alpha-beryllium monoxide, boron interstitial by DD-RSH-CAM (remark: the guest may have taken a host atom's site) -> B–O nearest-neighbour bond length for charge +3 1.45 Å
sinoite (disilicon dinitride oxide), boron atom occupying a silicon lattice site by DD-RSH-CAM -> B–O nearest-neighbour bond length for charge +1 1.42 Å, displacement of B from the lattice site in charge state +1 0.06 Å, B–O nearest-neighbour bond length for charge 0 1.45 Å, displacement of B from the lattice site in charge state 0 0.13 Å, B–O nearest-neighbour bond length for charge -1 1.47 Å, displacement of B from the lattice site in charge state -1 0.04 Å
zircon-type hafnium(IV) silicate, boron atom occupying a silicon lattice site by DD-RSH-CAM -> B–O nearest-neighbour bond length for charge +3 1.32 Å, displacement of B from the lattice site in charge state +3 0.56 Å, B–O nearest-neighbour bond length for charge +2 1.38 Å, displacement of B from the lattice site in charge state +2 0.52 Å, B–O nearest-neighbour bond length for charge +1 1.38 Å, displacement of B from the lattice site in charge state +1 0.51 Å
rhombohedral barium metatitanate in R3m, #160, boron atom occupying an oxygen lattice site by HSE06 hybrid DFT (remark: this charge state isn't settled) -> B–O nearest-neighbour bond length for charge +5 1.37 Å, displacement of B from the lattice site in charge state +5 2.45 Å, B–O nearest-neighbour bond length for charge +4 1.37 Å, displacement of B from the lattice site in charge state +4 2.50 Å, B–Ti nearest-neighbour bond length for charge -2 2.04 Å, displacement of B from the lattice site in charge state -2 0.06 Å
cuprite (red copper oxide), boron atom occupying an oxygen lattice site by DD-RSH-CAM (remark: this charge state isn't settled) -> B–O nearest-neighbour bond length for charge +1 1.24 Å, displacement of B from the lattice site in charge state +1 0.54 Å, B–O nearest-neighbour bond length for charge 0 1.27 Å, displacement of B from the lattice site in charge state 0 0.58 Å, B–O nearest-neighbour bond length for charge -1 1.28 Å, displacement of B from the lattice site in charge state -1 0.57 Å
alpha-tin(II) oxide in P4/nmm, #129, boron interstitial by DD-RSH-CAM -> B–O nearest-neighbour bond length for charge +1 1.35 Å
ordered Hf0.5Zr0.5O2 in P-1, #2, boron atom occupying a zirconium lattice site, ordered alloy by r2SCAN meta-GGA -> B–O nearest-neighbour bond length for charge +3 1.40 Å, displacement of B from the lattice site in charge state +3 1.29 Å, B–O nearest-neighbour bond length for charge 0 1.37 Å, displacement of B from the lattice site in charge state 0 1.29 Å, B–O nearest-neighbour bond length for charge -1 1.37 Å, displacement of B from the lattice site in charge state -1 1.27 Å
cubic ceric oxide, boron atom occupying a cerium lattice site by HSE06 hybrid DFT -> B–O nearest-neighbour bond length for charge +3 1.44 Å, displacement of B from the lattice site in charge state +3 1.03 Å, B–O nearest-neighbour bond length for charge -1 1.37 Å, displacement of B from the lattice site in charge state -1 1.42 Å
ZnInGaO4 in R3m, B on In's site by r2SCAN meta-GGA (remark: this charge state isn't settled) -> B–O nearest-neighbour bond length for charge +3 1.48 Å, displacement of B from the lattice site in charge state +3 0.76 Å
rutile tin(IV) oxide, boron atom occupying a tin lattice site by HSE06 hybrid DFT -> B–O nearest-neighbour bond length for charge +3 1.41 Å, displacement of B from the lattice site in charge state +3 0.95 Å, B–O nearest-neighbour bond length for charge +2 1.45 Å, displacement of B from the lattice site in charge state +2 0.86 Å, B–O nearest-neighbour bond length for charge 0 1.40 Å, displacement of B from the lattice site in charge state 0 1.17 Å
ferroelectric lithium metaniobate, boron interstitial by HSE06 hybrid DFT (remark: this charge state isn't settled) -> B–O nearest-neighbour bond length for charge +3 1.36 Å, B–O nearest-neighbour bond length for charge +2 1.35 Å, B–O nearest-neighbour bond length for charge 0 1.44 Å